N vacancy in TiN(001)/m-HfO₂(010)/TiN(001), in the interfacial atomic layer of the electrode at interface 1, 5 Ti nearest neighbours, areal density 9.4×10¹³ cm⁻²; HSE06 (remark: one site in one model; only its sign was checked against measurements); shift of the electron barrier (positive if the effective work function rises): -0.08 eV
interstitial O in a stack of amorphous ZrO2 between TiN(001) electrodes, 1.9 Å from the electrode's outer plane at interface 1, 8.6×10¹³ per cm²; PBEsol (remark: one site in one model; includes another atom's leaving its site; includes a wider rearrangement of the stack; the oxide holds a little charge at the Fermi level; only its sign was checked against measurements); shift of the electron barrier (positive if the effective work function rises): 0.10 eV
interstitial N in a stack of monoclinic HfO₂(001) sandwiched between TaN(001) electrodes, 2.2 Å from the terminating plane of the electrode at interface 1, density per area 7.5×10¹³ cm⁻²; LAK (remark: one site in one model; includes another atom's leaving its site; includes a wider rearrangement of the stack; another form of the defect shifts it differently; only its sign was checked against measurements); shift of the electron barrier (positive if the effective work function rises): -0.02 eV